DFT results

At the r²SCAN level, an In atom (bonded to 5 O; 3.17 Å from the defect) at interstitial H (charge -1; as H on metal; nearest metals In at 1.8 Å, Zn at 2.2 Å, In at 2.8 Å, In at 3.2 Å and In at 3.2 Å) in amorphous 10:1:1 indium-gallium-zinc oxide (remark: not checked against measurements; a learned potential made the glass; usually not the lowest form at this charge; includes a lasting rearrangement of the glass; without the cell's charged background, about 0.2 eV higher per unit of positive charge; with the core hole its sign may differ) shows an initial-state In 1s binding-energy shift (relative to its element's mean in the defect-free film) of -0.58 eV and an initial-state In 1s binding-energy shift (relative to the same atom without the defect) of -0.04 eV.